Simulation summary

cyclo[C(C(CH)(CH3))CHCHC(CH3)(O)CHCH]/Ru(10-11) adsorption system; rev-vdW-DF2; shortest bond from adsorbate C to surface Ru: 2.06 Å; shortest bond from adsorbate H to surface Ru: 1.93 Å; shortest bond from adsorbate O to surface Ru: 2.06 Å; C-H bond length within the adsorbate: 1.18 Å; longest C-C bond length within the adsorbate: 1.53 Å; C-O bond length within the adsorbate: 1.46 Å